Compound; Symmetry; Case; Theory; Result
Y3VCo8; R3m; -; DFT (r2SCAN); "mean Bader charge (Y) 1.53 e; mean Bader charge (V) 0.66 e; mean Bader charge (Co) -0.66 e"
Ce4SnSe3; I4/mmm; -; r²SCAN+rVV10; "mean Bader basin volume (Ce) 23.0 Å³; mean Bader basin volume (Sn) 40.3 Å³; mean Bader basin volume (Se) 33.1 Å³"
SrCaLa₂; P4mm, no. 99; -; DFT (r2SCAN); "nearest neighbours (La–La) 3.67 Å; nearest neighbours (Ca–Ca) 3.89 Å; nearest neighbours (Sr–Sr) 3.89 Å"
Li4IrO5; I4/m; -; DFT (r2SCAN); "electron mass (in the ab plane) 16 m_e; electron mass (along c) 1.4 m_e"
La₃Cd₂Sb₃O₁₄; R3̄m, no. 166; -; DFT (r2SCAN); "energy above hull 0.0 meV/atom; cohesive energy 5.18 eV/atom; density 6.76 g/cm³; formation energy with spin-orbit coupling -2.383 eV/atom"
CaHf(PO₄)₂; P3̄m1, no. 164; -; DFT (r2SCAN); "energy above hull 76 meV/atom; cohesive energy 6.17 eV/atom; density 4.32 g/cm³; formation energy with spin-orbit coupling -3.008 eV/atom"
ScCoSn₂; Cmcm, no. 63; tin-119 Mössbauer spectra; DFT (r2SCAN); "isomer shift against CaSnO3 or SnO2 (Sn) 1.73 mm/s; quadrupole splitting (Sn) -1.22 mm/s; field gradient Vzz (Sn) 14.3 ×10²¹ V/m²; field gradient's asymmetry (Sn) 0.41"
Tl2ZrSeS2; P21/m; -; hybrid DFT (HSE06); computed band gap 1.19 eV